Crystal & Symmetry & System & Functional & Remark & Specific surface energy [J/m²] \\
\hline
Li2IrGa & F-43m & (331) surface & PBE & - & 1.1 \\
Ba1 K2 Te2 & C2/m & (40$\bar{1}$) surface plane & r²SCAN+rVV10 & perhaps lowered by a distortion & 0.3 \\